Computed values

| compound | method | band offset CBM(second layer) − CBM(first layer) [eV] | band offset VBM(first layer) − VBM(second layer) [eV] | calculated energy gap of the first layer [eV] | calculated energy gap of the second layer [eV] |
|---|---|---|---|---|---|
| Si1−xGex (x = 0.15625)/germanium heterojunction on a (001) Si0.5Ge0.5 substrate | HSE06+SOC | 0.546 | -0.714 | 0.849 | 0.681 |